Simulation summary

formula  symmetry  case  functional  remark  result
Zr₄SnC₂Se (112̄0) surface  P6̄m2, #187  t_film = 5.1 Å  hybrid DFT (HSE06)  doubtful: it includes the strain energy of another functional's geometry  surface energy γ 2.0 J m⁻²
intermetallic MgScCu₂Ga₂  P3̄m1, #164  neutral Mg on the Cu site, 36 atoms/cell  r²SCAN+rVV10  -  density of electronic states g(E) within roughly 0.4 eV on either side of the Fermi level 0.376 states/eV per atom
TlPbBr₃ (thallium lead bromide)  Cmcm, #63  (110)-oriented surface, t_film = 12.4 Å  hybrid DFT (HSE06)  -  computed direct band gap 3.610 eV
Li₂BeSiTe₄  I4̄, #82  Al on the Be site, 1 of 4 replaced  WC  -  substitution energy E_sub 0.7 eV
InGa₃Se₃S  -  Zn on the Ga site (next to 1 In, 1 S and 2 Se) in a sheet, 1 of 12 replaced  DFT (r2SCAN)  doubtful  ionization potential 5.9 eV
Na2ZnO2  P21/c  neutral Na vacancy (site 2 of 2), 40-atom cell  r²SCAN+rVV10  -  total spin moment per cell 0.926 μ_B; max. atomic spin moment m_s 0.084 μ_B
intermetallic TiRhPtZn  I4̄m2, #119  -  hybrid DFT (HSE06)  -  formation energy -1.0 eV/atom
BiAs₃Se₆  P2₁/m, #11  Br on the Se site (site 2 of 6), 1 of 24 replaced  DFT-PBEsol  -  computed largest E_g near the Fermi energy 0.421 eV; computed occupied-unoccupied gap 0.000 eV
Ba₂MoO₄ (barium molybdenum oxide)  I4/mmm, #139  (001)-oriented surface, t_film = 20.2 Å  DFT (r2SCAN)  -  density of electronic states g(E) within roughly 0.2 eV on either side of the Fermi level 0.434 states/eV per atom
Hf₃VS₄Se₄  Pm, #6  -  rVV10  -  formation energy -1.3 eV/atom
intermetallic La₂PtGa  P2₁/m, #11  -  MACE-MPA-0 (machine-learned potential)  without LO-TO splitting  highest Γ-point phonon frequency 132 cm⁻¹
intermetallic Y₃IrAg₂ (101̄0) surface  P3̄m1, #164  t_film = 17.1 Å  DFT-PBEsol  -  work function 3.4 eV
RbKCl₂ (rubidium potassium chloride)  Fm3̄m, #225  (110)-oriented surface, t_film = 8.1 Å  hybrid DFT (HSE06)  -  surface energy γ 0.2 J m⁻²
BaNiO₃ (barium nickelate)  P6₃mc, #186  vanadium on the Ni site, 1 of 6 replaced  DD-r²SCANH  -  computed largest E_g near the Fermi energy 1.687 eV; computed occupied-unoccupied gap 0.000 eV; total spin moment per cell 1 μ_B; max. atomic spin moment m_s 1.115 μ_B
intermetallic Co₂PdNi₅ (112̄0) surface  R3m, #160  t_film = 5.0 Å  DFT (r2SCAN)  -  surface energy γ 2.2 J m⁻²
intermetallic Sr₅Pd₂Ag  Fmmm, #69  neutral Sr vacancy (4-fold site), 32 atoms/cell  hybrid DFT (HSE06)  -  density of electronic states g(E) within roughly 0.4 eV on either side of the Fermi level 0.522 states/eV per atom